- Sb2SeTe2 (space group R3m), neutral Sb-on-Te antisite (3-fold site), 35-atom cell, from the pure elements: revPBE (remark: doubtful: it includes the strain energy of another functional's geometry) E_form 0.3 eV
- PdTe2 (space group Pa-3), (001) surface, 6.6 Å film: PET-OMat-S (machine-learned potential) surface formation energy 0.2 J/m2